Simulation summary

Compound & Case & Theory & Remark & Defect-induced Si 2p core-level binding energy shift (initial-state approximation, single atom at 4.0 Å from the defect centre, higher-valued of 2 groups there) [eV] \\
\hline
SiO$_{2}$-on-silicon system with (001) substrate orientation & O vacancy (charge 0; 3.9 Å into the amorphous SiO2 from the interface; nearest its centre are Si at 1.2 Å, Si at 1.2 Å and O at 2.4 Å) in a stack & PBEsol on HSE06 geometries & atoms' shifts narrowly missed their lab check; one small model of the interface & 0.08 \\